Computed values

Formula, Symmetry, System, Functional, Remark, Result
monoclinic Cu₂In₂Te₃S, C2, interstitial Li atom, a hydrogen-like model (on r2SCAN+rVV10's band mass), a hydrogen-like estimate, "defect's donor level, below the conduction-band bottom 0.01 eV; defect's deepest level, from the nearer band edge 0.01 eV"
MgZrO3, R3c, interstitial Cu, "r2SCAN, against HSE06's band edges", -, "defect's donor level, below the conduction-band bottom 1.10 eV; defect's deepest level, from the nearer band edge 2.76 eV"
rhombohedral ScSb₃Te₆, R3̄m, Ni atom occupying a Sb lattice site, "r2SCAN+rVV10, against HSE06's band edges", -, "defect's donor level, below the conduction-band bottom 0.92 eV; defect's acceptor level, above the valence-band top 0.13 eV; defect's deepest level, from the nearer band edge 0.13 eV; peak of the defect's emission 0.34 eV; defect's classical barrier to capture 0.06 eV"
cubic InAl₃P₄, P4̄3m, Sn atom occupying a P lattice site, "r2SCAN, against HSE06's band edges", -, "defect's donor level, below the conduction-band bottom 1.84 eV; defect's acceptor level, above the valence-band top 1.16 eV; defect's deepest level, from the nearer band edge 1.16 eV; peak of the defect's emission 0.96 eV; defect's classical barrier to capture 0.82 eV"
monoclinic Cu₂Ga₂Te₃S, C2, Cr atom occupying a Cu lattice site, "r2SCAN+rVV10, against HSE06's band edges", -, "defect's donor level, below the conduction-band bottom 1.00 eV; defect's deepest level, from the nearer band edge 0.47 eV; peak of the defect's emission 0.90 eV; defect's classical barrier to capture 1.92 eV"
monoclinic gallium(III) oxide, -, N atom occupying an O lattice site, "r2SCAN, against HSE06's band edges", -, "defect's donor level, below the conduction-band bottom 2.80 eV; defect's acceptor level, above the valence-band top 3.02 eV; defect's deepest level, from the nearer band edge 1.38 eV; peak of the defect's emission 2.01 eV; defect's classical barrier to capture 1.00 eV"
BaMg2O3, Immm, interstitial Na, a hydrogen-like model (on r2SCAN's band mass), a hydrogen-like estimate, "defect's donor level, below the conduction-band bottom 0.03 eV; defect's deepest level, from the nearer band edge 0.03 eV"
tetragonal InAsS₄, I4̄, Sn atom occupying an In lattice site, "r2SCAN+rVV10, against HSE06's band edges", -, "defect's donor level, below the conduction-band bottom 0.92 eV; defect's acceptor level, above the valence-band top 2.01 eV; defect's deepest level, from the nearer band edge 0.92 eV"
tetragonal BiCoC₃O₃, I4₁/amd, As atom occupying an O lattice site, "r2SCAN+rVV10, against HSE06's band edges", -, "defect's donor level, below the conduction-band bottom 2.22 eV; defect's acceptor level, above the valence-band top 0.61 eV; defect's deepest level, from the nearer band edge 0.61 eV; peak of the defect's emission 1.41 eV; defect's classical barrier to capture 2.29 eV"
monoclinic BiIn₃S₄, Cc, interstitial Ag atom, a hydrogen-like model (on r2SCAN+rVV10's band mass), a hydrogen-like estimate, "defect's donor level, below the conduction-band bottom 0.01 eV"
orthorhombic C₂N₂Se, Cmce, Sb atom occupying a Se lattice site, "r2SCAN+rVV10, against HSE06's band edges", -, "defect's donor level, below the conduction-band bottom 3.97 eV; defect's acceptor level, above the valence-band top 3.18 eV; defect's deepest level, from the nearer band edge 1.66 eV; peak of the defect's emission 2.93 eV; defect's classical barrier to capture 8.64 eV"
cubic Zr₃Pt₃Sb₄, I4̄3d, Sc atom occupying a Pt lattice site, "r2SCAN, against HSE06's band edges", -, "defect's donor level, below the conduction-band bottom 0.39 eV; defect's deepest level, from the nearer band edge 0.53 eV"
orthorhombic Ti₃W₂O₁₂, Pbcn, interstitial Cl atom, "r2SCAN, against HSE06's band edges", -, "defect's donor level, below the conduction-band bottom 2.01 eV; defect's acceptor level, above the valence-band top 1.70 eV; defect's deepest level, from the nearer band edge 1.70 eV"
monoclinic titanium trisulfide, P2₁/m, interstitial Li atom, a hydrogen-like model (on r2SCAN+rVV10's band mass), a hydrogen-like estimate, "defect's donor level, below the conduction-band bottom 0.09 eV; defect's deepest level, from the nearer band edge 0.09 eV"
orthorhombic vanadium(V) oxide, Pnma, Rh atom occupying a vanadium lattice site, "r2SCAN+rVV10, against HSE06's band edges", -, "defect's donor level, below the conduction-band bottom 2.17 eV"
8H-silicon carbide, -, Fe atom occupying a Si lattice site, "r2SCAN, against HSE06's band edges", -, "defect's donor level, below the conduction-band bottom 1.71 eV; defect's acceptor level, above the valence-band top 1.50 eV; defect's deepest level, from the nearer band edge 1.15 eV; peak of the defect's emission 1.50 eV; defect's classical barrier to capture 2.68 eV"
ScAl3N4, Cm, Cu on Al's site, "r2SCAN, against HSE06's band edges", -, "defect's donor level, below the conduction-band bottom 4.11 eV; defect's acceptor level, above the valence-band top 1.97 eV; defect's deepest level, from the nearer band edge 1.97 eV; peak of the defect's emission 2.62 eV; defect's classical barrier to capture 3.91 eV"
cubic La₃Sc₅O₁₂, Ia3̄d, Pt atom occupying a Sc lattice site, "r2SCAN, against HSE06's band edges", -, "defect's donor level, below the conduction-band bottom 3.61 eV; defect's acceptor level, above the valence-band top 2.35 eV; defect's deepest level, from the nearer band edge 2.35 eV"
monoclinic Sn₃S₄, C2/m, interstitial Li atom, a hydrogen-like model (on r2SCAN+rVV10's band mass), a hydrogen-like estimate, "defect's donor level, below the conduction-band bottom 0.00 eV; defect's deepest level, from the nearer band edge 0.00 eV"
PbSnTe2, R-3m, interstitial Co, "r2SCAN+rVV10, against HSE06's band edges", -, "defect's donor level, below the conduction-band bottom 0.12 eV; defect's acceptor level, above the valence-band top 0.62 eV; defect's deepest level, from the nearer band edge 0.12 eV"
BaSr2O3, P-3m1, F on O's site, a hydrogen-like model (on r2SCAN's band mass), a hydrogen-like estimate, "defect's donor level, below the conduction-band bottom 0.01 eV; defect's deepest level, from the nearer band edge 0.01 eV"
rhombohedral Mg₄ZnSe₅, R3m, Bi atom occupying a Se lattice site, "r2SCAN+rVV10, against HSE06's band edges", -, "defect's donor level, below the conduction-band bottom 2.02 eV; defect's acceptor level, above the valence-band top 1.98 eV; defect's deepest level, from the nearer band edge 1.07 eV"
cubic Cd₇ZnTe₈, F4̄3m, Si atom occupying a Te lattice site, "r2SCAN+rVV10, against HSE06's band edges", -, "defect's donor level, below the conduction-band bottom 1.46 eV"
InAlN2, Pmc21, Cu on In's site, "r2SCAN, against HSE06's band edges", -, "defect's donor level, below the conduction-band bottom 2.00 eV; defect's acceptor level, above the valence-band top 1.45 eV; defect's deepest level, from the nearer band edge 1.05 eV"